First-principles data

3C-SiC [F-43m], B on Si's site next to B on Si's site, 3C polytype, charge -1, Cs symmetry by r2SCAN → ⟨d(B–C)⟩ (3 neighbors, defect B with the smaller minimum B–C distance) 1.662 angstrom, B–C bond length (4th shortest at the defect) 1.673 angstrom, total magnetic moment (spin contribution) 1 μ_B